{"compound": "clean, distorted cubic TaN(100) surface", "system": "surface Ta atom (bonded to 5 N, and to O of the adsorbate; 0.7 Å below the adsorbate-free surface's top heavy atom; one of 2 alike) beside intact adsorbed hexafluoroacetylacetone (enol), adsorbate coverage of 0.65 per nm²", "method": "RPBE ΔSCF on r²SCAN+rVV10 geometries", "remark": "its lab check passed, but had no case like this; the thin slab distorts; the surface is metastable, as it has a lower form; the slab is probably too thin, so it may be 0.4 eV off; its calibration, in a metal, may not carry over", "Ta 4f7/2 binding energy (referenced to the Fermi level, calibrated to one measured line) [eV]": 23.93}